## (101) surface of α-cristobalite SiO2 with 4.9 Q³ silanols/nm², band of the torsion of OH bonded to Zr (one mode per cell) at the reacting site before the step Zr-O-H* + HfCl4 → Zr-O-HfCl3* + HCl (earlier: ZrCl4 binds at O-H and loses Cl as HCl, then H2O replaces the grafted group's Cl with OH, releasing HCl (three times)), cell area 1.6 nm²
r2SCAN+rVV10 results
remark: not checked against measurements; less sure, as it couples to atoms that were held
I_IR per cell (E ⊥ surface): 23 km/mol